Calculations on Sc6Al2CO [Fm-3m] with PBEsol yield a formation energy from the elements of -1.1 eV per atom. With PBEsol, we obtain for BaSrAu4 [Immm] a formation energy from the elements of -0.7 eV per atom. Calculations on Mg2Zn2S3Te [P3m1] with WC yield a formation energy from the elements of -0.9 eV per atom. With HSE06, we obtain for Sc2InAl3N6 [Pm] a formation energy from the elements of -1.2 eV per atom.